Computed values

According to r2SCAN+rVV10 shifted to the HSE06 gap, beta-tungsten hexachloride has a computed absorption onset relative to the band gap of 0.31 eV, a threshold energy for direct absorption of 10 per micrometer of 2.84 eV, an optical absorption coefficient for vertical transitions at a wavelength of 589 nm of 0.00 per μm and a theoretical maximum power conversion efficiency of a 0.5 μm thick solar cell from direct absorption of 8.2 %.
At the r2SCAN shifted to the HSE06 gap+SOC level, BiLaK2S4 (space group P2/m) shows a computed absorption onset relative to the band gap of 0.15 eV, a threshold energy for direct absorption of 10 per micrometer of 2.86 eV, an optical absorption coefficient for vertical transitions at a wavelength of 589 nm of 0.00 per μm and a theoretical maximum power conversion efficiency of a 0.5 μm thick solar cell from direct absorption of 12.4 %.
According to r2SCAN+rVV10 shifted to the HSE06 gap, Ba3Ga2Bi4 (space group C2/c) has a computed absorption onset relative to the band gap of 0.29 eV, a threshold energy for direct absorption of 10 per micrometer of 1.32 eV, an optical absorption coefficient for vertical transitions at a wavelength of 589 nm of 40 per μm and a theoretical maximum power conversion efficiency of a 0.5 μm thick solar cell from direct absorption of 8.3 %.
According to r2SCAN+rVV10 shifted to the HSE06 gap, Ac2CeCaP4 (space group P2/m) has a computed absorption onset relative to the band gap of 0.09 eV, a threshold energy for direct absorption of 10 per micrometer of 1.00 eV, an optical absorption coefficient for vertical transitions at a wavelength of 589 nm of 34 per μm and a theoretical maximum power conversion efficiency of a 0.5 μm thick solar cell from direct absorption of 9.7 %.
According to r2SCAN+rVV10 shifted to the HSE06 gap, USrK2Se4 (space group P2/m) has a computed absorption onset relative to the band gap of 0.49 eV, a threshold energy for direct absorption of 10 per micrometer of 3.48 eV, an optical absorption coefficient for vertical transitions at a wavelength of 589 nm of 0.00 per μm and a theoretical maximum power conversion efficiency of a 0.5 μm thick solar cell from direct absorption of 5.6 %.
At the r2SCAN shifted to the HSE06 gap+SOC level, ordered Cs0.5Rb1.5ZnPb (space group Pm) shows a computed absorption onset relative to the band gap of 0.37 eV, a threshold energy for direct absorption of 10 per micrometer of 1.26 eV, an optical absorption coefficient for vertical transitions at a wavelength of 589 nm of 60 per μm and a theoretical maximum power conversion efficiency of a 0.5 μm thick solar cell from direct absorption of 11.9 %.
At the r2SCAN shifted to the HSE06 gap level, CuAgSr2Se2F2 (space group P-4m2) shows a computed absorption onset relative to the band gap of 0.04 eV, a threshold energy for direct absorption of 10 per micrometer of 3.72 eV, an optical absorption coefficient for vertical transitions at a wavelength of 589 nm of 0.00 per μm and a theoretical maximum power conversion efficiency of a 0.5 μm thick solar cell from direct absorption of 16.9 %.
According to r2SCAN+rVV10 shifted to the HSE06 gap, C6S4I4 (space group P-1) has a computed absorption onset relative to the band gap of 0.17 eV, a threshold energy for direct absorption of 10 per micrometer of 2.58 eV, an optical absorption coefficient for vertical transitions at a wavelength of 589 nm of 0.64 per μm and a theoretical maximum power conversion efficiency of a 0.5 μm thick solar cell from direct absorption of 16.7 %.